Calculations on Pb3SSe2 [P-3m1] (+1.5% biaxial strain in the (0001) plane, other dimensions held) with DFT (PBEsol) (remark: without LO-TO splitting) yield a highest-frequency Γ mode without LO–TO splitting of 192 cm^-1.
Calculations on RhCo3Ag3Cu [P-4m2] with MACE-MPA-0 (machine-learned potential) yield a cell volume per atom of 14.2 Å³ per atom.
With HSE06 hybrid DFT, we obtain for NbCr3Al2C2 [#156] (-3% (0001) biaxial strain, out-of-plane dimension fixed) a calculated band gap of 0.00 eV.
With mBEEF, we obtain for RbAsS3 [#71] (in the unit cell of CsAsS3) a calculated band gap of 1.93 eV.